SrRh2P2 (I4/mmm) was studied in DFT (PBE), where its density ρ equals 6.33 g/cc, its energy above the lowest-energy combination of other phases equals 44 meV per atom, its atomisation energy per atom equals 4.96 eV atom⁻¹ and its density of states at the Fermi level equals 0.63 per eV per atom. Within r2SCAN+rVV10, SrCsCl3 (R-3, no. 148) is found to have a density ρ of 2.86 g/cc and an atomisation energy per atom of 3.98 eV atom⁻¹. Within r2SCAN meta-GGA, Li10Ge5IrO18 (C2, no. 5) is found to have a density ρ of 4.94 g/cc, an energy above the lowest-energy combination of other phases of 37 meV per atom and an atomisation energy per atom of 4.68 eV atom⁻¹. BiLi4Se2I3 (R-3m, no. 166) was studied in r2SCAN+D4, where its density ρ equals 5.06 g/cc and its energy above the lowest-energy combination of other phases equals 11 meV per atom. SnCrSbO6 (P4_2nm, no. 102) was studied in r2SCAN+U, where its density ρ equals 6.38 g/cc and its energy above the lowest-energy combination of other phases equals -4 meV per atom. TlICl4 (P-1, no. 2) was studied in r2SCAN meta-GGA, where its density ρ equals 3.26 g/cc, its energy above the lowest-energy combination of other phases equals 24 meV per atom and its atomisation energy per atom equals 2.05 eV atom⁻¹. Within r2SCAN+D4, SiI3 (R-3, no. 148) is found to have a density ρ of 4.00 g/cc and an energy above the lowest-energy combination of other phases of -18 meV per atom. Within DFT (PBE), Tl5Ho3 (Cmcm, no. 63) is found to have a density ρ of 11.67 g/cc, an energy above the lowest-energy combination of other phases of -11 meV per atom and a density of states at the Fermi level of 0.57 per eV per atom. TlPt2Y (P6_3/mmc, no. 194) was studied in r2SCAN meta-GGA, where its density ρ equals 13.69 g/cc, its energy above the lowest-energy combination of other phases equals 81 meV per atom, its atomisation energy per atom equals 5.22 eV atom⁻¹ and its density of states at the Fermi level equals 0.54 per eV per atom. MnTbSi2 (Cmcm, no. 63) was studied in DFT (PBE), where its density ρ equals 6.63 g/cc, its energy above the lowest-energy combination of other phases equals 7 meV per atom and its density of states at the Fermi level equals 0.30 per eV per atom. Cs2Hg3I8·H2O (Cm, no. 8) was studied in r2SCAN+rVV10, where its density ρ equals 5.41 g/cc, its energy above the lowest-energy combination of other phases equals -4 meV per atom and its atomisation energy per atom equals 2.29 eV atom⁻¹. Within DFT (PBE), TiVTe (F-43m) is found to have a density ρ of 6.15 g/cc, an energy above the lowest-energy combination of other phases of 665 meV per atom, an atomisation energy per atom of 4.17 eV atom⁻¹ and a density of states at the Fermi level of 1.33 per eV per atom. Within DFT (PBEsol), Al4ZnIr3Ba (Cmcm, no. 63) is found to have a density ρ of 8.95 g/cc and a density of states at the Fermi level of 0.35 per eV per atom. S18Cl2 (C2, no. 5) was studied in r2SCAN+D4, where its density ρ equals 2.02 g/cc and its energy above the lowest-energy combination of other phases equals 47 meV per atom. LiSiON (Pmn21) was studied in r2SCAN meta-GGA, where its density ρ equals 2.78 g/cc and its atomisation energy per atom equals 5.48 eV atom⁻¹. LaOBr (P4/nmm, no. 129) was studied in r2SCAN meta-GGA, where its density ρ equals 5.96 g/cc and its energy above the lowest-energy combination of other phases equals -161 meV per atom. Experiment gives LaOBr (P4/nmm) a density of 6.11 g/cm³ (PbFCl type, X-ray density from lattice constants, X-ray diffraction). Within r2SCAN meta-GGA, PtGdSb (P6_3mc, no. 186) is found to have a density ρ of 11.46 g/cc, an energy above the lowest-energy combination of other phases of 90 meV per atom, an atomisation energy per atom of 5.29 eV atom⁻¹ and a density of states at the Fermi level of 0.10 per eV per atom. YbZnSn (P63mc) was studied in r2SCAN meta-GGA, where its density ρ equals 8.69 g/cc, its energy above the lowest-energy combination of other phases equals -81 meV per atom, its atomisation energy per atom equals 2.86 eV atom⁻¹ and its density of states at the Fermi level equals 0.30 per eV per atom. Within r2SCAN meta-GGA, Pt3Mg4Gd (Immm, no. 71) is found to have a density ρ of 9.04 g/cc, an energy above the lowest-energy combination of other phases of 62 meV per atom, an atomisation energy per atom of 4.30 eV atom⁻¹ and a density of states at the Fermi level of 0.50 per eV per atom. Within r2SCAN meta-GGA, Al2CuYb (R-3m, no. 166) is found to have a density ρ of 6.80 g/cc, an energy above the lowest-energy combination of other phases of 8 meV per atom, an atomisation energy per atom of 3.70 eV atom⁻¹ and a density of states at the Fermi level of 0.67 per eV per atom. Within r2SCAN meta-GGA, Ru3Cr3La4O18 (P-3, no. 147) is found to have a density ρ of 6.32 g/cc and an atomisation energy per atom of 5.88 eV atom⁻¹. KPdVF7 (C2/c) was studied in r2SCAN+U, where its density ρ equals 3.25 g/cc. Within r2SCAN meta-GGA, Dy2SiTe (I4_1/amd, no. 141) is found to have a density ρ of 7.33 g/cc and a density of states at the Fermi level of 0.126 per eV per atom. Within r2SCAN meta-GGA, Fe2Mn5S8 (I-4m2, no. 119) is found to have a density ρ of 3.37 g/cc, an energy above the lowest-energy combination of other phases of 31 meV per atom and an atomisation energy per atom of 4.17 eV atom⁻¹.